Simulation summary

dimolybdenum nitride (space group I4$_{1}$/amd), sodium interstitial defect ($\mathrm{Na_{i}}$) | RPBE on r2SCAN geometries (remark: not checked against measurements; the host's order may not be its lowest; the perfect host can distort, which makes this less sure) | heat of solution of Na from bulk sodium: 6.20 eV
tantalum mononitride (space group P-6m2), germanium substitutional on nitrogen (GeN), chemical potentials bounded by the elemental phases or spontaneous vacancy formation, competing compounds not considered | RPBE on r2SCAN geometries (remark: not checked against measurements; may not be converged with the cell's size) | heat of solution of bulk germanium at the Ta-rich limit: 4.26 eV | heat of solution of bulk germanium at the N-rich limit: 6.15 eV